* InGa2Al2Sb5 (R3m): MACE-MPA-0 (machine-learned potential) Hill-averaged shear modulus G<sub>H</sub> 23.06 GPa, E<sub>Hill</sub> 59.59 GPa, elastic stiffness constant C<sub>11</sub> 84.01 GPa, elastic stiffness constant C<sub>12</sub> 31.61 GPa, elastic stiffness constant C<sub>13</sub> 26.82 GPa, elastic stiffness constant C<sub>33</sub> 91.64 GPa
* LiAgCo<sub>2</sub>O<sub>4</sub> (C2/m): PBEsol Hill-averaged shear modulus G<sub>H</sub> 26.05 GPa, E<sub>Hill</sub> 73.76 GPa, Poisson's ratio (Voigt–Reuss–Hill average) 0.416, isotropic aggregate V<sub>P</sub> 5.231 km/s, polycrystalline transverse sound velocity 1.988 km/s, Debye characteristic temperature from elastic data 318.8 K
* Al<sub>2</sub>Ga<sub>2</sub>MgZnO<sub>8</sub> (Imm2): MACE-MPA-0 (machine-learned potential) Hill-averaged shear modulus G<sub>H</sub> 83.30 GPa, E<sub>Hill</sub> 215.6 GPa, highest zone-center phonon frequency of the computed cell 685.9 cm⁻¹, AlGaZnO<sub>4</sub>–AlGaMgO<sub>4</sub> mixing energy (Imma endmembers as reference) -2.651 meV per atom, Poisson's ratio (Voigt–Reuss–Hill average) 0.294, isotropic aggregate V<sub>P</sub> 7.753 km/s
* Co4AlGa3 (Im-3m): PET-OMat-S (machine-learned potential) Hill-averaged shear modulus G<sub>H</sub> 67.72 GPa, E<sub>Hill</sub> 179.7 GPa, highest zone-center phonon frequency of the computed cell 332.7 cm⁻¹, CoGa–CoAl mixing energy (Pm-3m endmembers as reference) -0.210 meV per atom, Poisson's ratio (Voigt–Reuss–Hill average) 0.327, isotropic aggregate V<sub>P</sub> 5.647 km/s
* H<sub>4</sub>MgZnO<sub>4</sub> (C2/m): PBE+D3(BJ) Hill-averaged shear modulus G<sub>H</sub> 37.46 GPa, E<sub>Hill</sub> 92.06 GPa, highest zone-center phonon frequency of the computed cell 3707 cm⁻¹, H<sub>2</sub>ZnO<sub>2</sub>–H<sub>2</sub>MgO<sub>2</sub> mixing energy (P-3m1 endmembers as reference) -1.520 meV per atom, Poisson's ratio (Voigt–Reuss–Hill average) 0.229
* Pd<sub>2</sub>Pt<sub>2</sub>GeSi<sub>3</sub> (Pm): PET-OMat-S (machine-learned potential) Hill-averaged shear modulus G<sub>H</sub> 59.50 GPa, E<sub>Hill</sub> 157.6 GPa, highest zone-center phonon frequency of the computed cell 366.8 cm⁻¹, Pt<sub>4</sub>GeSi<sub>3</sub>–Pd<sub>4</sub>GeSi<sub>3</sub> mixing energy (Pm endmembers as reference) -7.015 meV per atom
* ZrSn<sub>2</sub>GeO<sub>8</sub> (Pm): SevenNet-l3i5 (machine-learned potential) Hill-averaged shear modulus G<sub>H</sub> 87.99 GPa, E<sub>Hill</sub> 227.9 GPa, highest zone-center phonon frequency of the computed cell 735.5 cm⁻¹, Sn<sub>3</sub>GeO<sub>8</sub>–Zr<sub>3</sub>GeO<sub>8</sub> mixing energy (P2/m endmembers as reference) 0.474 meV per atom
* Cs<sub>2</sub>NbSbO<sub>6</sub> (Fm-3m): MACE-MPA-0 (machine-learned potential) Hill-averaged shear modulus G<sub>H</sub> 94.08 GPa, E<sub>Hill</sub> 228.7 GPa, highest zone-center phonon frequency of the computed cell 631.0 cm⁻¹, Poisson's ratio (Voigt–Reuss–Hill average) 0.216, isotropic aggregate V<sub>P</sub> 6.276 km/s, polycrystalline transverse sound velocity 3.779 km/s
* Al<sub>2</sub>PAs (Pmn2<sub>1</sub>): PET-OMat-S (machine-learned potential) Hill-averaged shear modulus G<sub>H</sub> 42.71 GPa, E<sub>Hill</sub> 107.5 GPa, highest zone-center phonon frequency of the computed cell 419.4 cm⁻¹
* Cd<sub>3</sub>ZnTe<sub>3</sub>Se (Amm2): PET-OMAD-S+D3(BJ) (machine-learned potential) Hill-averaged shear modulus G<sub>H</sub> 15.07 GPa, E<sub>Hill</sub> 41.06 GPa, highest zone-center phonon frequency of the computed cell 193.6 cm⁻¹, Cd<sub>3</sub>ZnTe<sub>4</sub>–Cd<sub>3</sub>ZnSe<sub>4</sub> mixing energy (Amm2 endmembers as reference) -0.494 meV per atom, Poisson's ratio (Voigt–Reuss–Hill average) 0.362, isotropic aggregate V<sub>P</sub> 3.414 km/s
* In<sub>5</sub>GaP<sub>5</sub>Sb (P3m1): PET-OMat-S (machine-learned potential) Hill-averaged shear modulus G<sub>H</sub> 27.19 GPa, E<sub>Hill</sub> 69.86 GPa, elastic stiffness constant C<sub>11</sub> 91.51 GPa, elastic stiffness constant C<sub>12</sub> 34.87 GPa, elastic stiffness constant C<sub>13</sub> 31.27 GPa, elastic stiffness constant C<sub>33</sub> 109.1 GPa
* BaCaW<sub>2</sub>O<sub>8</sub> (I-4): PBEsol Hill-averaged shear modulus G<sub>H</sub> 26.49 GPa, E<sub>Hill</sub> 70.49 GPa, highest zone-center phonon frequency of the computed cell 919.5 cm⁻¹, CaWO<sub>4</sub>–BaWO<sub>4</sub> mixing energy (I41/a endmembers as reference) 32.63 meV per atom, Poisson's ratio (Voigt–Reuss–Hill average) 0.331, isotropic aggregate V<sub>P</sub> 4.059 km/s
* InAlAsSb (Pmm2): PBEsol Hill-averaged shear modulus G<sub>H</sub> 27.34 GPa, E<sub>Hill</sub> 70.31 GPa
* SrCaAsBr (P4/mmm): PBEsol (remark: doubtful) Hill-averaged shear modulus G<sub>H</sub> 23.41 GPa, E<sub>Hill</sub> 58.92 GPa, elastic stiffness constant C<sub>11</sub> 67.79 GPa, elastic stiffness constant C<sub>12</sub> 38.09 GPa, elastic stiffness constant C<sub>13</sub> 10.05 GPa, elastic stiffness constant C<sub>33</sub> 115.4 GPa
* Sn<sub>2</sub>PbSiGe<sub>4</sub> (Pm): GFN1-xTB (tight binding) Hill-averaged shear modulus G<sub>H</sub> 21.76 GPa, E<sub>Hill</sub> 58.32 GPa, highest zone-center phonon frequency of the computed cell 342.3 cm⁻¹, Poisson's ratio (Voigt–Reuss–Hill average) 0.340, isotropic aggregate V<sub>P</sub> 3.965 km/s, polycrystalline transverse sound velocity 1.952 km/s
* Bi<sub>3</sub>Te<sub>2</sub>Se (P3m1): GFN1-xTB (tight binding) Hill-averaged shear modulus G<sub>H</sub> 22.77 GPa, E<sub>Hill</sub> 61.88 GPa, elastic stiffness constant C<sub>11</sub> 110.6 GPa, elastic stiffness constant C<sub>12</sub> 42.63 GPa, elastic stiffness constant C<sub>13</sub> 65.39 GPa, elastic stiffness constant C<sub>33</sub> 88.28 GPa
* Sn<sub>3</sub>PbSe<sub>2</sub>S<sub>2</sub> (P4/mmm): r2SCAN Hill-averaged shear modulus G<sub>H</sub> 30.98 GPa, E<sub>Hill</sub> 78.53 GPa, Poisson's ratio (Voigt–Reuss–Hill average) 0.267, isotropic aggregate V<sub>P</sub> 3.981 km/s, polycrystalline transverse sound velocity 2.244 km/s, Debye characteristic temperature from elastic data 249.3 K
* Mg6TeSeO12 (R-3): PBEsol Hill-averaged shear modulus G<sub>H</sub> 74.84 GPa, E<sub>Hill</sub> 189.4 GPa, elastic stiffness constant C<sub>11</sub> 245.0 GPa, elastic stiffness constant C<sub>12</sub> 89.04 GPa, elastic stiffness constant C<sub>13</sub> 83.21 GPa, elastic stiffness constant C<sub>33</sub> 214.9 GPa
* GaAlP<sub>2</sub> (P-4m2): LDA Hill-averaged shear modulus G<sub>H</sub> 52.51 GPa, E<sub>Hill</sub> 131.7 GPa, elastic stiffness constant C<sub>11</sub> 169.4 GPa, elastic stiffness constant C<sub>12</sub> 34.19 GPa, elastic stiffness constant C<sub>13</sub> 64.99 GPa, elastic stiffness constant C<sub>33</sub> 137.4 GPa
* Si<sub>4</sub>SnGe<sub>3</sub> (Pm-3m): GFN1-xTB (tight binding) Hill-averaged shear modulus G<sub>H</sub> 41.83 GPa, E<sub>Hill</sub> 111.2 GPa, Poisson's ratio (Voigt–Reuss–Hill average) 0.330, isotropic aggregate V<sub>P</sub> 5.769 km/s, polycrystalline transverse sound velocity 2.909 km/s, Debye characteristic temperature from elastic data 364.9 K
* TiHfCN (P4mm): PET-OMAD-S (machine-learned potential) Hill-averaged shear modulus G<sub>H</sub> 175.6 GPa, E<sub>Hill</sub> 426.1 GPa, elastic stiffness constant C<sub>11</sub> 486.4 GPa, elastic stiffness constant C<sub>12</sub> 171.6 GPa, elastic stiffness constant C<sub>13</sub> 94.30 GPa, elastic stiffness constant C<sub>33</sub> 535.1 GPa
* alpha-SnO (P4/nmm): rVV10 Hill-averaged shear modulus G<sub>H</sub> 22.15 GPa, E<sub>Hill</sub> 55.90 GPa, elastic stiffness constant C<sub>11</sub> 89.58 GPa, elastic stiffness constant C<sub>12</sub> 80.31 GPa, elastic stiffness constant C<sub>13</sub> 16.26 GPa, elastic stiffness constant C<sub>33</sub> 32.95 GPa
* Si5C3 (P-43m): LDA Hill-averaged shear modulus G<sub>H</sub> 128.6 GPa, E<sub>Hill</sub> 308.9 GPa, elastic stiffness constant C<sub>11</sub> 299.8 GPa, elastic stiffness constant C<sub>12</sub> 108.6 GPa, elastic stiffness constant C<sub>44</sub> 156.8 GPa, Poisson's ratio (Voigt–Reuss–Hill average) 0.201
* Hg<sub>4</sub>Zn<sub>4</sub>Se<sub>3</sub>STe<sub>4</sub> (Pm): Stillinger-Weber (force field) Hill-averaged shear modulus G<sub>H</sub> 18.58 GPa, E<sub>Hill</sub> 50.46 GPa, highest zone-center phonon frequency of the computed cell 397.6 cm⁻¹, HgZnSTe–HgZnSeTe mixing energy (R3m endmembers as reference) 0.799 meV per atom